the reaction IrF6* → IrF5* + F* on Ir(211) precovered with 6.4 CH3 per nm² (1.09 nm² cell) was studied in optB88-vdW//rev-vdW-DF2 (remark: the same calculation in rev-vdW-DF2 missed its lab check on clean surfaces' barriers; it binds differently on the clean surface), where its change in apparent activation energy relative to the clean surface, both measured from the gas phase equals 0.70 eV.
Within DFT (r2SCAN), germanium diffusion via vacancies in HfN [Fm-3m, cubic] (substitutional on the Hf site, paired with V_Hf) (remark: this method missed its lab check) is found to have an activation energy of diffusion at a fixed vacancy concentration of 2.98 eV.
F interstitial near the amorphous Al2O3/amorphous InGaZnO4 interface (6.3 Å into the amorphous InGaZnO4 from interface 2, bonded to 2 In at charge +1, bonded to 2 In + 1 Zn at charge -1, Fermi level at the VBM of amorphous InGaZnO4, against F2 molecules) was studied in hybrid DFT (HSE06) (remark: one site in one model; not checked against measurements), where its formation energy (q = +1) equals -2.85 eV and its formation energy (q = 0) equals -0.88 eV.
Within RPBE//rev-vdW-DF2, the dissociation of adsorbed SiH3Cl into adsorbed SiH2Cl and H on W-covered, Si-terminated tetragonal WSi2(112) (18.5 W nm⁻²) (surface cell area 1.24 nm²) (remark: an adsorbed state may be short-lived; the surface itself rearranges; the layer rearranges into a higher form than its reference, and a lower one may exist; the layer is metastable; only an estimate, as no saddle converged; a reactant or product has no intact minimum) is found to have a reverse reaction barrier with respect to separately adsorbed products of 1.36 eV.
Within hybrid DFT (HSE06), a fluorine–hafnium defect pair (F_O–Hf_Si) in alpha-quartz SiO2 [P3_221, trigonal] (spin-polarized, total moment 1 μB at charge state 0 and 0 μB at charge state -1, not the lowest-energy structure but a metastable one at charge state -1) (remark: it has rearranged away from the named sites; one charge is never the lowest (negative U); one vibration describes it poorly; such values missed their lab check) is found to have a Huang-Rhys parameter for charge state 0, from the relaxed geometry of charge state -1 of 59, a 1D effective phonon energy ħΩ, charge 0, 0/-1 CCD of 26 meV, a Huang-Rhys parameter for charge state -1, from the relaxed geometry of charge state 0 of 66, a 1D effective phonon energy ħΩ, charge -1, 0/-1 CCD of 27 meV, an emission linewidth at 0 K for electron capture by the 0 charge state of 0.67 eV and a FWHM at 0 K of the luminescence from hole capture by a centre of charge -1 of 0.62 eV.
Gadolinium on the beryllium site (Gd_Be) in wurtzite BeO was studied in hybrid DFT (HSE06) (remark: this method missed its lab check), where its minimum stable charge state equals -3 e.
A Zn atom (bonded to 4 O at 1.91 to 2.13 Å) in amorphous 5:1:6 indium-gallium-zinc oxide (defect-free quenched configuration #6) was studied in LAK on r²SCAN geometries (remark: such values missed their lab check; a learned potential made the glass), where its zinc-67 quadrupolar coupling C_Q equals 37.4 MHz.
SiMe3(NHSiMe3) adsorbed on GaN(0001), with NH2 on three in four of the top Ga atoms and NH3 on the rest (coverage 0.95 per nm², intact) was studied in r²SCAN+rVV10 (remark: the slab has an unscreened polarization field), where its slab deformation energy equals 0.01 eV, its deformation energy of the adsorbate equals 0.05 eV, its interaction energy of the deformed adsorbate and surface equals -0.64 eV and its nonlocal dispersion contribution to the adsorption energy equals -0.45 eV.
The recoil ejection of AlCl from the surface of clean Al(111) surface after addition of 3.6 Cl/nm² (kick along the outward normal to the group fragment of 1 Al and 1 Cl as a whole, which has 2 Al-Al and 2 Al-Cl bonds to the surface and whose Al lies 1.65 Å below the highest atom, 0.83 nm² cell at 0 K) was studied in r²SCAN molecular dynamics (remark: not checked against measurements), where its estimated residual outward kinetic energy of AlCl3 after escape, for a recoil energy of 2.249 eV equals 0.01 eV, its estimated residual outward kinetic energy of AlCl3 after escape, for a recoil energy of 2.373 eV equals 0.03 eV, its estimated residual outward kinetic energy of AlCl3 after escape, for a recoil energy of 2.514 eV equals 0.06 eV, its estimated residual outward kinetic energy of AlCl3 after escape, for a recoil energy of 2.673 eV equals 0.12 eV, its estimated residual outward kinetic energy of AlCl3 after escape, for a recoil energy of 3.083 eV equals 0.37 eV and its estimated residual outward kinetic energy of AlCl3 after escape, for a recoil energy of 4.447 eV equals 1.46 eV.
An O atom (bonded to 2 Ga and 1 Zn; 3.70 Å from the defect) at an O vacancy holding two H (charge 0; as two H on metals; the missing O was bonded to 2 Ga and 1 Zn; nearest metals Ga at 1.7 Å, Ga at 2.0 Å, Zn at 2.4 Å, Zn at 3.0 Å and Zn at 3.3 Å) in amorphous Ga-Zn oxide (Ga:Zn = 1:1) was studied in DFT (r2SCAN) (remark: such values missed their lab check; a learned potential made the glass), where its ¹⁷O quadrupole coupling constant (C_Q) equals 4.74 MHz and its electric field gradient asymmetry parameter equals 0.62.
Within DFT (r2SCAN), rhodium impurity on silicon site at an intrinsic (vacancy-type) Frank partial dislocation in Si [Fd-3m, cubic] (Burgers vector 1/3⟨111⟩, line along ⟨110⟩, fault plane (111), core structure: 5/7 ring, with every atom fourfold, one defect per 15.4 Å of line) (remark: this method missed its lab check) is found to have a dislocation binding energy for a Fermi level 0.15 eV above the valence band maximum, positive if attractive of 1.22 eV and a dislocation binding energy for a Fermi level 0.54 eV above the valence band maximum, positive if attractive of 1.49 eV.
Within ωB97X-D3(BJ), the product complex of the gas-phase protolysis Ta(N(CH3)2)5 + N2H4 → Ta(N(CH3)2)4(NH2NH) + HN(CH3)2 (singlet) is found to have an entropy with respect to the infinitely separated reactants (298 K, 1 bar) of -187.5 J/(mol K) and a Hirshfeld group charge Q of the atoms originating from the first reactant of 0.01 e.